First-principles data

Formula & Space group & Case & Theory & Remark & Vertical optical transition energy for hole ionization at q = +2 [eV] \\
\hline
monoclinic ZrO2 & P21/c & Ru on Zr's site, net spin 2 μB at charge +2 and 3 μB at charge +1 & r²SCAN & the spin is unsure; a lower electronic state was found; the host also self-traps holes; such energies were too low in their lab check & 1.46 \\